DFT results

DFT-r2SCAN predicts that rutile TaO2 (geometry optimized at the r²SCAN level) (remark: the lattice has imaginary phonons at 295 K in one or more functionals) has a mean Fermi velocity of 6.13 ×10⁵ m/s.
DFT-r2SCAN predicts that B20-type RhGe (geometry optimized at the r²SCAN level) has a mean Fermi velocity of 3.62 ×10⁵ m/s.
DFT-r2SCAN predicts that Zr2CuGe4 (space group Cmcm) (r2SCAN structure, axes c < a < b) has a mean Fermi velocity of 5.90 ×10⁵ m/s.
DFT-r2SCAN predicts that L11 AgSbTe2 (geometry optimized at the r²SCAN level) (remark: without dispersion, so weakly bound layers or chains may lie too far apart; the lattice has imaginary phonons at 295 K in one or more functionals) has a mean Fermi velocity of 5.49 ×10⁵ m/s.
DFT-r2SCAN predicts that alpha-ThSi2-type LaSi2 (space group #141) (geometry optimized at the r²SCAN level) has a mean Fermi velocity of 7.24 ×10⁵ m/s.
DFT-PBEsol gives Hf6PtAl2 (space group #189) (geometry optimized at the r²SCAN level) a mean Fermi velocity of 3.89 ×10⁵ m/s.
r2SCAN + spin-orbit coupling predicts that CaPtIn (space group Pnma) (r2SCAN structure, axes b < a < c) has a mean Fermi velocity of 5.88 ×10⁵ m/s.
DFT-PBEsol gives SrPdCd2 (space group #63) (relaxed using the r2SCAN functional, a the shortest axis and b the longest) a mean Fermi velocity of 6.49 ×10⁵ m/s.
DFT-PBEsol gives CaZnSn (space group #186) (geometry optimized at the r²SCAN level) a mean Fermi velocity of 6.05 ×10⁵ m/s.
r2SCAN + spin-orbit coupling gives cubic ReO3 (geometry optimized at the r²SCAN level) a mean Fermi velocity of 8.82 ×10⁵ m/s.
LAK gives IrSn2 (space group #225) (geometry optimized at the r²SCAN level) a mean Fermi velocity of 9.03 ×10⁵ m/s.
LAK predicts that rammelsbergite (NiAs2) (space group #58) (crystal structure from r2SCAN, cell edges c, a, b in order of increasing length) has a mean Fermi velocity of 5.64 ×10⁵ m/s.